{"formula": "Sn2In2Sr3", "sg": "Immm", "xc": "HSE06", "density of states within about 0.4 eV of the Fermi level [states/eV per atom]": 0.275}
{"formula": "HgCu2SiSSe3", "sg": "Cm", "xc": "SevenNet-l3i5 (machine-learned potential)", "remark": "without LO-TO splitting", "top optical phonon [cm-1]": 443}
{"formula": "SnPb3Se2Te2(010) surface", "sg": "Cm", "case": "6.6 Å thick film", "xc": "r2SCAN", "computed smallest direct gap [eV]": 0.725}
{"formula": "Al7As5Sb2", "sg": "Imm2", "case": "As-site Ge (Ge_As) (site 2 of 3), with 20% germanium", "xc": "r2SCAN", "remark": "doubtful", "computed widest gap near the Fermi level [eV]": 0.454}
{"formula": "beta-CdUO4(010) surface", "case": "7.1 Å thick film", "xc": "HSE06", "computed band gap [eV]": 3.81}
{"formula": "Nb3Te4", "sg": "P63/m", "case": "Nb-site Ca (Ca_Nb), on 1 of 12 sublattice sites", "xc": "MACE-MPA-0 (machine-learned potential)", "substitution energy [eV]": -0.42}
{"formula": "In3BN4", "sg": "P63mc", "case": "C substituting for N (site 1 of 2), 1 in 16", "xc": "HSE06", "substitution energy [eV]": 3.19}
{"formula": "Tl3SeF(010) surface", "sg": "P21/m", "case": "6.3 Å thick film", "xc": "HSE06", "computed smallest direct gap [eV]": 1.698}
{"formula": "Cd2SrGe2", "sg": "I4/mmm", "case": "Ge-site Al (Al_Ge), on 1 of 10 sublattice sites", "xc": "HSE06", "density of states within about 0.4 eV of the Fermi level [states/eV per atom]": 0.254}
{"formula": "L12 SnPt3(111) surface", "case": "4.6 Å thick film", "xc": "WC", "remark": "doubtful: it includes the strain energy of another functional's geometry", "surface energy [J/m2]": 1.47}
{"formula": "Ni5Co4Fe4", "sg": "I4/m", "case": "neutral Co vacancy (V_Co), 26-atom supercell, elemental reference states", "xc": "PBEsol", "defect formation energy [eV]": 1.98}
{"formula": "Al3MgSrSi", "sg": "P3m1", "xc": "HSE06", "remark": "doubtful: it includes the strain energy of another functional's geometry", "energy of mixing from SrMgSi4 and SrMgAl4 in the P6/mmm structure [meV/atom]": -52.19}
{"formula": "Ti3Ni3Ge2Si", "sg": "P-62m", "case": "(10-10) surface, 16.0 Å film", "xc": "PBEsol", "surface energy [J/m2]": 2.51}
{"formula": "BiMgBaH(101) surface", "sg": "P4/nmm", "case": "8.4 Å thick film", "xc": "r2SCAN+SOC", "remark": "doubtful: it includes the strain energy of another functional's geometry", "surface energy [J/m2]": 0.57}
{"formula": "Ni2Br3Cl", "sg": "P1", "xc": "r2SCAN+rVV10", "energy of mixing from NiCl2 and NiBr2 in the P21/c structure [meV/atom]": 2.986}
{"formula": "LaCO(010) surface", "sg": "C2/m", "case": "5.9 Å thick film", "xc": "LDA", "ionization energy [eV]": 4.50}
{"formula": "Ti4N", "sg": "Cmmm", "case": "neutral Ti vacancy (V_Ti) (15-fold site), supercell of 30 atoms, under titanium-rich conditions", "xc": "r2SCAN", "defect formation energy [eV]": 4.12}
{"formula": "ScSnTe", "sg": "P4/nmm", "case": "(101) surface, 11.1 Å film", "xc": "LDA", "remark": "doubtful", "density of states within about 0.2 eV of the Fermi level [states/eV per atom]": 0.611}
{"formula": "Mg3Cd2Zn3O8", "sg": "Pm", "xc": "AM05", "computed widest gap near the Fermi level [eV]": 0.823, "computed gap between filled and empty levels [eV]": 0.823}
{"formula": "LiAlSi2O6", "sg": "C222", "case": "neutral O vacancy (2-fold site), 40-atom cell, from the pure elements", "xc": "r2SCAN", "defect formation energy [eV]": 6.14}
{"formula": "Pt3SnS4Se4", "sg": "Cm", "case": "neutral S on the Pt site (S_Pt) (next to 3 S and 3 Se), 36-atom supercell, elemental reference states", "xc": "rVV10", "remark": "doubtful", "defect formation energy [eV]": 1.92}
{"formula": "L21 AlPd2Sc(110) surface", "case": "11.1 Å thick film", "xc": "PBEsol", "surface energy [J/m2]": 1.44}
{"formula": "Hg2MgTe3", "sg": "P3m1", "case": "Te-site Bi (Bi_Te) (site 3 of 6), on 1 of 18 sublattice sites", "xc": "r2SCAN", "remark": "doubtful: the moment doesn't fit the electron count, so bands are partly filled on this k-mesh", "net spin moment of the cell [μB]": 0.531, "largest spin moment on one atom [μB]": 0.094}
{"formula": "CdMg2Se3", "sg": "Cc", "xc": "r2SCAN", "energy of formation [eV/atom]": -1.23}